DFT results

* sublimation 1/3 Sn3(Me)6S3(s) → SnC2H6S(g), molecular crystal, space group P43212, 4 formula units per primitive cell: rev-vdW-DF2 (remark: this method missed its lab check on differences between like compounds; probably too high, as the crystal has no thermal expansion or disorder) sublimation entropy at 298 K and 1 bar 200 J/(mol K)
* solid Ca(C14H23)2(thf) (C14H23 has SMILES CC(C)c1cc(C(C)C)c(C(C)C)[cH-]1), molecular crystal, space group C2/c, 2 formula units per primitive cell, hypothetical packing copied from the Sr analogue: rev-vdW-DF2 (remark: this method missed its lab check on differences between like compounds; probably too high, as the crystal has no thermal expansion or disorder) sublimation entropy at 298 K and 1 bar 269 J/(mol K)
* SbBr₃ in solid form, molecular crystal, space group Pnma, 4 formula units per primitive cell: rev-vdW-DF2 (remark: this method missed its lab check on differences between like compounds; probably too high, as the crystal has no thermal expansion or disorder; the crystal's vibrations may need more k-points) sublimation entropy at 298 K and 1 bar 175 J/(mol K)
* solid Fe(C5Me5)(C4H4N) (C4H4N has SMILES c1cc[n-]c1), molecular crystal, space group P21/c, 4 formula units per primitive cell, an ordered model of a disordered crystal: rev-vdW-DF2 (remark: this method missed its lab check on differences between like compounds; probably too high, as the crystal has no thermal expansion or disorder) sublimation entropy at 298 K and 1 bar 211 J/(mol K)
* solid Lu(iPr-guan)3, molecular crystal, space group P-1, 2 formula units per primitive cell, hypothetical packing copied from the Er analogue: rev-vdW-DF2 (remark: this method missed its lab check on differences between like compounds; probably too high, as the crystal has no thermal expansion or disorder) sublimation entropy at 298 K and 1 bar 254 J/(mol K)